DFT results

Within AM05, MnFeCo$_2$Ni$_4$ (P4/mmm) is found to have a DOS within ~0.4 eV of E$_F$ of 1.105 states/eV per atom, a spin polarization P close to the Fermi level of -27.35 % and a maximum local spin moment of 3.051 μ_B.
Ru-site Os (Os$_\text{Ru}$) in V$_2$Ru (I4/mmm) (1-in-9 replacement) was studied in HSE06 hybrid DFT, where its DOS within ~0.4 eV of E$_F$ equals 0.552 states/eV per atom.
F substituting for N (next to 2 Hf, 3 Nb and 1 Zr) in HfZrNb2N4 (C2/m) (6.25% F) was studied in r²SCAN+D3(BJ)+SOC, where its DOS within ~0.4 eV of E$_F$ equals 0.268 states/eV per atom.
Au substituting for Zn (site 2 of 5) in Ca2Zn7Ga (P-4m2) (14.3% Au) was studied in MGGAC, where its DOS within ~0.4 eV of E$_F$ equals 0.396 states/eV per atom.